Calculated properties

the reaction SiBr3* → SiBr2* + Br* on Si-terminated TaSi2(10-12) | rev-vdW-DF2 | Br-Si separation at the saddle point for the dissociating bond: 3.13 Å | absolute value of the transition-state imaginary frequency, frozen slab: 49 cm^-1 | Q_ads^TS (Bader, net): -0.65 e | ZPE difference between transition state and initial state: -0.01 eV
the gas-phase dissociative electron attachment e⁻ + SiPh(OMe)2 → SiPh(OMe)⁻ + OCH3 | PBE0-D3(BJ)//ωB97X-D3(BJ) (remark: not checked against measurements) | thermodynamic threshold energy at 0 K: 2.50 eV
a-Ta2O5 with a surface OH coverage of 4.7 per nm², reaction Ru(tmm)(CO)3 → Ru(tmm)(CO)2* + CO (Ru(tmm)(CO)3 = tricarbonyl(trimethylenemethane)ruthenium) at a full inhibitor layer of (dimethylamino)trimethylsilane (bound by SiMe3(NMe2) + H* → SiC3H9* + C2H7N; 3.9 per nm²), less one molecule per cell,, 10 Pa gas pressure, 1.27 nm² cell | transition-state theory on optB88-vdW//r2SCAN+rVV10 (remark: not checked against measurements; one patch of a glass that a learned potential made; the slab has a lower form; with estimated vibrations) | log10 of the net rate per site in s⁻¹ at 150 °C, for this reaction in the absence of competing ones: -17.5 | log10 of the net rate per site in s⁻¹ at 250 °C, for this reaction in the absence of competing ones: -14.4 | log10 of the net rate per site in s⁻¹ at 350 °C, for this reaction in the absence of competing ones: -12.2
adlayer of EtCp on Ni-terminated δ-Ni2Si(100) (axes b < a < c), surface cell area 1.05 nm² | rev-vdW-DF2 | electron work function at a surface coverage of 1.0 nm⁻²: 4.28 eV | mean net charge per adsorbate from Bader analysis, coverage 1.0 per nm²: -0.23 e | electron work function at a surface coverage of 1.9 nm⁻²: 3.81 eV | mean net charge per adsorbate from Bader analysis, coverage 1.9 per nm²: -0.31 e | electron work function at a surface coverage of 2.9 nm⁻²: 4.22 eV | mean net charge per adsorbate from Bader analysis, coverage 2.9 per nm²: -0.28 e
[Ni(C2HO4)(H2O)5]⁺(aq), octahedral, triplet, ligand bound by 1 carboxyl O, protonated at carboxyl O; ligand, in any protonation state: oxalate | ωB97M-V/SMD//B3LYP-D4 with no outer waters | IAO charge on Ni: 1.40 e | intrinsic atomic orbital charge on the oxalate ligand: -0.79 e | average intrinsic atomic orbital (IAO) charge per coordinated water molecule: 0.08 e | IAO charge on the most positive H: 0.435 e | Ni spin population: 1.78
beta-Si3N4 in P63/m, interstitial Rh, net spin 1 μB at charge -2 and 0 μB at charge -3 | HSE06 + one-dimensional multiphonon theory (remark: one charge is never the lowest (negative U); the same atoms are lower as another defect; the repulsion is overstated; such values missed their lab check badly, and real capture can be far faster) | direct NMP electron capture cross section, 300 K, charge state -2: 1.2e-19 cm² | direct NMP electron capture cross section, 150 K, charge state -2: 3.7e-21 cm² | direct NMP electron capture cross section, 450 K, charge state -2: 5.5e-19 cm² | electron trapping coefficient at 300 K via direct multiphonon emission, trap charge state -2 prior to capture: 1.6e-12 cm³/s | activation energy of the electron capture cross-section near 300 K, charge state -2: 0.11 eV
isolated system of one neutral tungsten atom and one neutral iridium atom, lowest potential curve found, separated-atom asymptote set to zero | scalar-relativistic PBE0 (remark: not checked against measurements) | pair interaction energy at an interatomic distance of 0.45 Å: 7502.5 eV | pair interaction energy at an interatomic distance of 0.5 Å: 5276.0 eV | pair interaction energy at an interatomic distance of 0.6 Å: 2660.0 eV | pair interaction energy at an interatomic distance of 0.7 Å: 1447.6 eV | pair interaction energy at an interatomic distance of 0.8 Å: 822.2 eV | pair interaction energy at an interatomic distance of 0.9 Å: 479.3 eV
initially bare monoclinic ZrO2(-111), after adsorbing 6.8 HBr per nm², removal of one surface atom as ZrBr4(g), 1.33 nm² cell | HSE06//r2SCAN+rVV10 (remark: not checked against measurements; a rebuilt layer, which a real surface needn't reach; an upper bound) | minimum removal energy over the sites sampled, any ligands coming from the surface: 2.90 eV
hexagonal GaN, V_N–P_N complex, lowest formation energy configuration for each q | DD-r2SCAN (remark: not checked against measurements) | minimum principal component of the elastic dipole tensor, charge state +1, Fermi level at the valence band maximum (positive for expansion): 13.2 eV | middle of the three eigenvalues of the elastic dipole P, charge state q = +1, Fermi level pinned at the VBM, P > 0 for expansion: 18.5 eV | maximum principal elastic dipole, charge +1, EF − E_VBM = 0 (positive for expansion): 19.4 eV
V_O + 2 H near the a-HfO2/a-In2O3 interface, 6.5 Å into the a-In2O3 from interface 1 | HSE06 (remark: one site in one model; shallow levels aren't counted; the passivant doesn't stay bonded at the defect; a nearby site is lower; a lower state of another sort isn't counted; includes a wider rearrangement of the stack) | Fermi-level-independent charge state in the band gap of amorphous In2O3: 4 e
gaseous AlF(OH)2, name: fluorodihydroxoaluminium | ωB97M-V//ωB97X-D3(BJ) (remark: not checked against measurements) | IP_vert: 12.24 eV | adiabatic ionization energy (AIE): 11.41 eV | electron affinity (adiabatic): 0.19 eV | E(neutral) − E(anion) at the anion's equilibrium geometry: 1.19 eV
gaseous P2H4, name: diphosphane | ωB97M-V//ωB97X-D3(BJ) (remark: the ion is at best metastable) | P 3p component of the MO hosting the attached electron after geometry relaxation of the anion: 92 % | fraction of the excess-electron orbital not spanned by the occupied free-atom shells at the anion equilibrium geometry: 5 % | RMS orbital radius of the additional electron in the relaxed negative ion: 2.6 Å
c-CH2CH2CH2CH2CHCH adsorbed on TiSi(210) with Si termination (cell axes b < c < a) | detailed balance with unit sticking on r2SCAN+rVV10//rev-vdW-DF2 (remark: the same calculation in rev-vdW-DF2 missed its lab check on binding energies) | log10(kd/s⁻¹) for desorption at 200 °C: 7.7 | log10(kd/s⁻¹) for desorption at 300 °C: 9.1 | log10(kd/s⁻¹) for desorption at 400 °C: 10.1
zinc blende GaAs, point defect P_Ga, net charge 0 e | r2SCAN (remark: such values missed their lab check, which had only other elements; metastable, as the same atoms form a lower defect; one k-point can split like atoms by about 0.3 eV) | average change in gallium 2p binding energy from its perfect-crystal value for 3 atoms 3.6 Å from the defect center (initial-state approximation): -0.02 eV | average change in gallium 2p binding energy from its perfect-crystal value for 3 atoms 4.1 Å from the defect center (initial-state approximation): 0.14 eV | average change in gallium 2p binding energy from its perfect-crystal value for 3 atoms 4.5 Å from the defect center (initial-state approximation): -0.24 eV
elementary step MoO(H2O)N* → MoON* + H2O* on the Mo/N termination of β-Mo2N(001) | RPBE//rev-vdW-DF2 | activation energy from the adsorbed reactant: 0.51 eV
gas-phase reaction SiH2(NEt2)2 → SiH(NEt2)2 + H | PBE0-D3(BJ) | enthalpy of bond dissociation at 298 K: 366.6 kJ/mol | reaction entropy change at 298 K, 1 bar: 116 J/(mol K)
atomic Br adsorbed on Mo(110) | r2SCAN+rVV10//rev-vdW-DF2 (remark: the same calculation in rev-vdW-DF2 missed its lab check on binding energies) | adsorption free energy in the harmonic approximation at 200 °C and 10 Pa: -3.22 eV | adsorption free energy in the harmonic approximation at 300 °C and 10 Pa: -3.01 eV | adsorption free energy in the harmonic approximation at 400 °C and 10 Pa: -2.81 eV
amorphous InGaZnO4, In atom (neighbours O at 2.06, 2.08, 2.11, 2.14 and 2.17 Å; nearest metal Ga at 3.07 Å; 3.7 Å from the defect) at an O vacancy (charge +1; the missing O was bonded to 1 In, 2 Ga and 1 Zn; nearest metals Ga at 1.8 Å, Zn at 2.1 Å, In at 2.3 Å, Ga at 2.3 Å and Ga at 3.4 Å) | r2SCAN (remark: a learned potential made the glass; it may ionize in a larger cell; this form is never the stable one in HSE06) | local s spin magnetization inside the PAW sphere: 0.003 electrons | l = 1 projected spin population in the atom's PAW augmentation sphere: 0.000 electrons | d-orbital spin population in the atom's PAW sphere: 0.000 electrons
the gas-phase reaction [Mo(OMe)5]2 → 2 Mo(OMe)5 | a collision-limit estimate on ωB97M(2)//PBE0-D3(BJ) (remark: not checked against measurements; a ground state's spin is unsure) | log10 of the upper limit to the high-pressure-limit rate constant (s⁻¹) at 200 °C: 6.7 | log10 of the upper limit to the high-pressure-limit rate constant (s⁻¹) at 300 °C: 9.4 | log10 of the upper limit to the high-pressure-limit rate constant (s⁻¹) at 400 °C: 11.2
bixbyite In2O3, F_i–F_O complex, charge +1, spin 1/2, about C1 symmetry, nucleus: O with 4 In at 2.09 to 2.45 Å and 1 F at 2.39 Å, with the most spin | PBEsol on HSE06 geometries | ¹⁷O hyperfine coupling (Axx + Ayy + Azz)/3: -15.1 MHz | ¹⁷O anisotropic hfi parameter (A∥ − a)/2: -54.7 MHz | nuclear quadrupole coupling constant of ¹⁷O: -5.41 MHz | net unpaired spin inside the atomic Voronoi polyhedron: 0.352 electrons
α-cristobalite SiO2(101) with 4.9 single silanols per nm², etch step (*NH)(*O)2SiF + CH3F(g) → (*NH)(*O)SiF2 + *OCH3 (CH3F breaking the Si-O back bond; NH in place of one of the site's O neighbours), 1.63 nm² cell | transition-state theory on RPBE//r2SCAN+rVV10 (remark: r2SCAN+rVV10 missed its lab check on barriers) | log10(r/s⁻¹) for barrier crossing per vacant site from the gas at 1 Torr and 25 °C: -59.0 | log10(r/s⁻¹) for barrier crossing per vacant site from the gas at 1 Torr and 250 °C: -33.1 | log10(r/s⁻¹) for barrier crossing per vacant site from the gas at 1 Torr and 600 °C: -19.1
Au on W's site in free-standing monolayer 2H-WSe2 | HSE06 (remark: not checked against measurements) | E_form (neutral, vs. fcc Au and bcc W): 5.86 eV
doubly H-occupied O vacancy in amorphous indium gallium zinc oxide (In:Ga:Zn = 3:2:1), avg. over sites | DD-PBE0 + transition-state theory with r2SCAN prefactors (remark: a learned potential made the glass; not checked against measurements; in r2SCAN it would probably ionise first at some sites) | decimal logarithm of the per-second rate of the lowest-barrier step from two metal-bonded H to one metal-bonded H plus a hydroxyl group at 100 °C, charge 0: -4.0 | decimal logarithm of the per-second rate of the lowest-barrier step from two metal-bonded H to one metal-bonded H plus a hydroxyl group at 250 °C, charge 0: 0.9 | decimal logarithm of the per-second rate of the lowest-barrier step from two metal-bonded H to one metal-bonded H plus a hydroxyl group at 400 °C, charge 0: 3.6
hydroxylated β-Ga2O3(010), with 5.8 terminal OH and 5.8 bridging OH per nm², band of the torsion of OH bonded to Ga (the higher in wavenumber of 2 such; 2 modes per cell), 1.4 nm² cell | PBEsol (remark: such values missed their lab check in r2SCAN+rVV10) | intensity-weighted band center in the harmonic approximation: 789 cm^-1